Computed values

formula; space group; system; functional; remark; result
NbWS₃Se; P3m1; -; PW91; -; electronic density of states near the Fermi level (within about 0.4 eV) 0.377 states/eV per atom
Zn5S3Se2; R3m; (11-20) surface, 3.9 Å film; PBEsol; -; electron affinity 3.21 eV
PdTeSe; P2₁3; -; PBEsol; -; "ρ 8.087 g/cm3; avg. NN distance rNN 2.624 Å; a 6.358 Å; mean Se–neighbor distance (4 nearest neighbors) 2.630 Å; mean Te–neighbor distance (4 nearest neighbors) 2.696 Å"
Ba₂TiNbO₆; P4/mmm; -; r2SCAN; doubtful: it includes the strain energy of another functional's geometry; ΔHf -3.23 eV/atom